With r2SCAN+rVV10, we obtain for ZrF4 (space group Ccce) an a-axis hole effective mass of 4.9 m_e, a mh* along c of 5.6 m_e and a hole effective mass along b of 36 m_e.
Calculations on Rh6Zn5Ga (space group Cmmm) with r2SCAN yield a ⟨q_Bader⟩(Rh) of -0.50 e, a ⟨q_Bader⟩(Zn) of 0.47 e and a ⟨q_Bader⟩(Ga) of 0.64 e.
Calculations on monoclinic Tl2HBr3 (space group C2/c) with r2SCAN+rVV10 shifted to the HSE06 gap yield an index of refraction for b-polarized light (589 nm) of 2.20, a refractive index at 589 nm in a direction 14° from the a axis of 2.21 and an index of refraction at 589 nm for light polarized 40° from the c-axis of 2.42.
With r2SCAN+rVV10 shifted to the HSE06 gap, we obtain for rhombohedral ordered Ba0.8Sr0.2Te (space group R-3m) a static index of refraction (electronic only) of 2.33, an electronic part of the relative permittivity (εel) of 5.41, an optical constant n at 589 nm of 2.53, a long-wavelength birefringence of 0.003, an optical birefringence at 589 nm of 0.004 and an optical absorption edge at 1 μm⁻¹ (direct transitions only) of 2.77 eV.
Calculations on orthorhombic AgPt3Ba4 (space group Pmm2) with r2SCAN yield a cell volume per atom of 31 Å^3/atom.
Calculations on PtN2 (space group Pa-3) with HSE06 yield a calculated smallest direct band-gap energy Eg,dir of 2.73 eV, a calculated Eg (with SOC) of 2.44 eV and a calculated lowest direct bandgap including spin-orbit interaction of 2.73 eV.
With r2SCAN, we obtain for monoclinic Hg3RbF7 (space group C2/m) a m*_DOS (electrons) of 0.44 m_e, a conduction band effective density of states Nc at 300 K of 7.2e+18 per cm³, an energy separation between the two lowest conduction bands of 3.60 eV, a hole eff. mass of 3.7 m_e, a valence band DOS mass of 8.2 m_e and an effective density of states at the valence band edge at 300 K of 5.9e+20 per cm³.
Calculations on orthorhombic AuSr2Si (space group Amm2) with r2SCAN yield a wavelength of the dip in R(λ) of 470 nm and a R at the reflectance dip of 28 %.